Computed values

formula; space group; case; method; remark; result
a-Al2O3/a-InGa3Zn2O8 stack; -; "Al atom (bonded to 4 O at 1.71 to 1.86 Å; 1.9 Å from the defect's centre; 0.4 Å into the amorphous InGa3Zn2O8 from the interface) at N on O's site with added H (charge +6; 1.6 Å into the amorphous InGa3Zn2O8 from the interface) in a stack"; DFT-HSE06; "one small model of the interface; includes a wider rearrangement of the stack; an unsure alignment"; ground-state intrinsic atomic orbital (IAO) charge on the aluminum atom 1.33 e
reaction Rh(C2H4)2(acac)* + H* → Rh(C2H4)2* + Hacac* on Rh(111) precovered with 10.2 H per nm²; -; 1.57 nm² cell, Hacac: acetylacetone (enol), acac: acetylacetonate; RPBE//rev-vdW-DF2; only an estimate, as no saddle converged; activation energy relative to the separately adsorbed reactants 0.82 eV
Ga-Zn-O in the amorphous phase (Ga:Zn at. ratio 1:1); -; "O atom (bonded to 2 Ga and 1 Zn; to 1 Ga and 2 Zn without the defect; 3.83 Å from the defect) at an O vacancy (charge +2; the missing O was bonded to 2 Ga and 1 Zn; nearest metals Ga at 2.0 Å, Ga at 2.1 Å, Zn at 2.1 Å, Ga at 2.2 Å and Ga at 3.2 Å)"; DFT-r2SCAN; "such values missed their lab check; a learned potential made the glass; includes a lasting rearrangement of the glass"; "C_Q (e²qQ/h) of ¹⁷O 5.82 MHz; η (EFG) 0.33"
Ti5Si3; P63/mcm, hexagonal; Hf replacing Si (HfSi), rich limits set by the pure elements or spontaneous vacancies, ignoring other compounds; DFT-r2SCAN; not checked against measurements; "defect formation energy of dissolved Hf, Ti-rich chemical potentials, bulk Hf reference 1.99 eV; defect formation energy of dissolved Hf, Si-rich chemical potentials, bulk Hf reference 4.16 eV"
pristine α-Al2O3(0001); -; "surface Al atom (bonded to 3 O, and to S of the adsorbate; 0.5 Å above the adsorbate-free surface's top heavy atom) beside intact adsorbed COS, coverage 0.73 per nm²"; r2SCAN ΔSCF on r2SCAN+rVV10 geometries; "its lab check passed, but had no case like this; its calibration, in a metal, may not carry over"; BE(Al 2p3/2) relative to E_vac of the surface prior to adsorption (single-line experimental calibration) 79.18 eV
hydroxylated m-ZrO2(001) (7.5 μ-OH per nm²); -; band of the Mo-O stretch of O bonded to Mo (one mode per cell) at the reacting site after the step O-H* + MoO2Cl2 → O-MoO2Cl* + HCl, 1.1 nm² cell; DFT-PBEsol; the product may have lower forms; mean internuclear distance r of the bonds taking part in the stretch 1.695 Å
one B atom on free-standing monolayer 1H-WS2 with two S vacancies, one in each face and as close as they can be; -; -; HSE06-D3(BJ) on r2SCAN+rVV10 geometries; barely checked against measurements; "binding energy Eb at the lowest-energy site (with respect to the isolated atom, positive for binding) 5.72 eV; deepest-site energy with respect to the adsorbed atom on the undefected layer -3.57 eV"
tantalum substituted for aluminum at the coincidence-site-lattice (CSL) interface of NiAl(110) and Ru(0001); -; one solute atom per 0.93 nm², matched at 8:15 surface cells, rotated by 30°, Ru strained by -0.2% and -2.2%; DFT-r2SCAN; "this method missed its lab check; an idealized interface, with no sites tried inside the Ru; the conductor would break within itself first"; "effect of solute on work of separation, per solute atom, Rice-Wang (positive = cohesion-enhancing, negative = embrittling), NiAl-side fracture surface carrying the solute 0.28 eV; change in interfacial work of separation ΔW_sep per area, solute on the NiAl side after fracture 0.05 J/m2"
InAl7N8; Cm, monoclinic; Nb replacing Al (NbAl), an ordered alloy, on the 4b site with 4 N neighbours at a mean 1.90 Å; DD-RSH-CAM; a charge may not be stable; q_min (lowest stable charge state) -1 e
hydroxylated rutile SnO2(110) with 4.7 terminal OH and 4.7 bridging OH per nm²; -; reaction O-H* + GaCl3 → O-GaCl2* + HCl (first ligand exchange), 1.29 nm² cell; rev-vdW-DF2//r2SCAN+rVV10; "r2SCAN+rVV10 missed its lab check on barriers; a lower path may exist; sensitive to the slab's thickness"; "ETS relative to separated reactants -0.34 eV; reverse activation energy from the adsorbed products 0.22 eV"
In-Zn-O in the amorphous phase (In:Zn at. ratio 5:1); -; "O atom (bonded to 3 In; 3.37 Å from the defect) at interstitial H (charge +1; as a hydroxyl; nearest metals In at 2.6 Å, In at 2.7 Å, In at 2.8 Å, In at 2.9 Å and In at 3.1 Å)"; LAK on r2SCAN geometries; "such values missed their lab check; a learned potential made the glass"; C_Q (e²qQ/h) of ¹⁷O 4.13 MHz
Si(111), with one H on each top Si atom; -; "etch step (*Si)2SiBr2 → the surface without it + SiBr2(g) (SiBr2 leaving; once the site has reacted with 1 HBr), 1.15 nm² cell"; RPBE//r2SCAN+rVV10; not checked against measurements; ΔE to the adsorbed products, before desorption 1.68 eV
amorphous In-Zn oxide (In:Zn = 2:1); -; "In atom (bonded to 5 O; to 6 O without the defect; 2.73 Å from the defect) at an O vacancy holding two H (charge +2; as one H on metal and a hydroxyl; the missing O was bonded to 4 In; nearest metals In at 2.1 Å, In at 2.3 Å, In at 2.3 Å, In at 2.7 Å and Zn at 3.7 Å)"; DFT-r2SCAN; "not checked against measurements; a learned potential made the glass; without the cell's charged background, about 0.2 eV higher per unit of positive charge; with the core hole its sign may differ"; "In 1s binding energy shift in the initial-state approximation, relative to the In mean in the pristine film 0.05 eV; ΔEB(In 1s, initial state) with respect to the same site in the defect-free cell 0.03 eV"
α-cristobalite SiO2(101) with 4.9 single silanols per nm²; -; "reaction O-InMe2* + N2O → O-InMe(OMe)* + N2 (oxidant's insertion; following O-H* + InMe3 → O-InMe2* + CH4; the grafted In is bonded to one O and one OH of the surface), 1.63 nm² cell"; HSE06-D3(BJ)//r2SCAN+rVV10; -; "calculated HOMO–LUMO gap of the thin slab before reaction (including surface states) 5.89 eV; highest occupied level of the slab relative to the vacuum level before the reaction -7.14 eV; slab LUMO energy relative to vacuum before the reaction step -1.25 eV; calculated E_gap (thin slab, incl. surface states, TS) 3.13 eV; calculated final-state band gap Eg of the thin slab (with surface states, without any gas-phase product) 5.98 eV; highest occupied level of the slab relative to the vacuum level after the reaction and removal of any gaseous product -7.32 eV"
zinc-blende InP; F-43m, cubic; Ni interstitial (Ni_i), charge +1, 1 unpaired electron, no free-carrier scattering; r2SCAN + T-matrix and Boltzmann transport; "this method missed its lab check on dopants that give free carriers; the defect's scattering is probably a little low; leaves out scattering by the defect's spin or reorientation"; "phonon thermal conductivity at 300 K and a defect density of 1 × 10¹⁷ cm⁻³ 64.0 W m⁻¹ K⁻¹; κph (T = 300 K, n_def = 1 × 10¹⁸ cm⁻³) 62.0 W m⁻¹ K⁻¹; κph (T = 300 K, n_def = 1 × 10¹⁹ cm⁻³) 49.4 W m⁻¹ K⁻¹; κL at 300 K with 1 × 10²⁰ defects/cm³ 25.4 W m⁻¹ K⁻¹; lattice part of the thermal conductivity at 300 K with 1 × 10²¹ defects per cm³ 11.6 W m⁻¹ K⁻¹"
(0001)-oriented LaF3 surface; -; reaction La(acnac)2* + F* + Hacnac(g) → La(acnac)3* + HF(g) (acnac = 4-iminopent-2-en-2-olate) at a top La atom (originally bonded to 9 F), 1.33 nm² cell; ωB97M-V//r2SCAN+rVV10; "not checked against measurements; a state may be metastable; crowded by its periodic images"; reaction energy of ligand uptake 1.18 eV
CuAu-type InGaAs2; -; Zn replacing Ga (ZnGa), an ordered alloy, in its lowest form at each charge; DFT-HSE06; not checked against measurements; "lowest principal elastic dipole moment at charge -1 and EF = Ev (positive sign: defect expands the lattice) -0.9 eV; intermediate principal value of the elastic dipole tensor (positive = expansive) for charge state -1, Fermi level at the VBM -0.9 eV; P_max(q = -1, EF = E_VBM), largest eigenvalue of the elastic dipole tensor (positive = expansion) 1.2 eV"
oxygen interstitial close to the amorphous HfO2/amorphous InGaZn4O7 interface; -; 0.1 Å into the amorphous InGaZn4O7 from interface 2, bonded to 2 O at charge +2, bonded to 1 Ga + 1 Hf + 1 Zn at charge -2; HISS; "one site in one model; the glass itself may hold the carrier; the same calculation in HSE06 missed its lab check"; Fermi level above the amorphous InGaZn4O7 VBM at which charge states +2 and +1 have equal formation energy 0.83 eV
monoclinic HfO2; P21/c; In on Hf's site next to Sc on Hf's site, charge -1, spin 1/2, about C1 symmetry, nucleus: In with 7 O at 2.10 to 2.40 Å, part of the defect, 2.4 Å from the atom with the most spin; DD-PBE0 on HSE06 geometries; "a lower, rearranged state exists; the isotropic part lacks core polarization"; "indium-115 isotropic HFC constant -143 MHz; anisotropic ¹¹⁵In hyperfine interaction constant b (A∥ = a + 2b) 4.12 MHz"
elementary step SiH2I2* → SiHI2* + H* on NiSi2(111) (Si termination) with CO pre-adsorbed at 7.8 per nm²; -; 1.15 nm² cell; harmonic transition-state theory on optB88-vdW//rev-vdW-DF2; "the same calculation in rev-vdW-DF2 missed its lab check on clean surfaces' barriers; the layer has a lower arrangement that the search missed; the surface itself rearranges; counts from the reactant's rearranged layer; the top may be too high, as its layer is in a higher form than the reactant's; the layer is metastable"; log10 of the reactive sticking probability at 300 °C, assuming no blocking by the layer -8.2
wurtzite AlN; P63mc, hexagonal; defect pair of Y replacing Al and the N vacancy (YAl–VN), charge 0, spin 1/2, about Cs symmetry, nucleus: Al with 3 N at 1.87 to 1.92 Å, 2.93 Å from the atom with the most spin; DFT-HSE06; the isotropic part lacks core polarization; "isotropic hyperfine parameter a for ²⁷Al 272 MHz; ²⁷Al anisotropic hyperfine constant b (A∥ = a + 2b) 24.3 MHz"
HfO2 (monoclinic, (001) orientation) on SiO2 (amorphous); -; "regular Si atom (as a self-trapping site) (charge +2; 0.6 Å into the amorphous SiO2 from the interface; nearest its centre are Si at 0.0 Å, O at 1.6 Å and O at 1.6 Å) in a stack"; PBEsol on HSE06 geometries; "atoms' shifts narrowly missed their lab check; one small model of the interface"; "O 1s ΔBE due to the defect (initial state, single atom, r = 2.8 Å from the defect centre) 1.05 eV; Si 2p ΔBE due to the defect (initial state, single atom, r = 2.9 Å from the defect centre) 0.60 eV; Hf 4f ΔBE due to the defect (initial state, single atom, r = 3.0 Å from the defect centre) 0.59 eV; O 1s ΔBE due to the defect (initial state, single atom, r = 3.2 Å from the defect centre) 0.39 eV; Hf 4f ΔBE due to the defect (initial state, single atom, r = 3.2 Å from the defect centre) 0.80 eV; Hf 4f ΔBE due to the defect (initial state, single atom, r = 3.3 Å from the defect centre) 0.48 eV"
ZrC; Fm-3m, cubic; in shear on (111) along [11-2], other stresses relaxed; DFT-r2SCAN; -; "volume strain εV under 1.4% applied shear strain 0.0 %; volume strain εV under 3.5% applied shear strain 0.1 %; volume strain εV under 7% applied shear strain 0.4 %; volume strain εV under 10.5% applied shear strain 0.9 %; volume strain εV under 14% applied shear strain 1.7 %"
sinoite (Si2N2O); -; defect pair of P replacing Si and P replacing Si (PSi–PSi), charge 0, C1 symmetry, atom: the defect's P, with 3 N and 1 O as neighbours; DFT-r2SCAN; -; "Einstein frequency along the stiffest axis (all other atoms fixed) 793 cm^-1; Einstein-oscillator wavenumber ν̃_E for one atom vibrating along its second-stiffest axis in an otherwise rigid lattice 634 cm^-1; lowest principal Einstein frequency of the atom with the rest of the lattice held fixed 595 cm^-1"